orthorhombic Ba2HoCu3O7: calculated and measured properties

### Density
| source | value | notes |
|---|---|---|
| DFT-r2SCAN | 7.2 g/cm³ | calculated |
| experiment | 7.09 g/cm³ | - |

### Bulk modulus
| source | value | notes |
|---|---|---|
| DFT-r2SCAN | 128 GPa | calculated |
| experiment | 167 GPa | powder, oxygen-deficient O7-δ, high-pressure X-ray diffraction |